Computed values

- Pt2Mo-type VNi2 (Immm), (001) surface, 11.3 Å film: PBEsol γ_surf 3.05 J m-2
- ordered InP₀.₈As₀.₂ (11-20) surface (R3m, #160), 6.4 Å thin film: LDA ionization potential 5.31 eV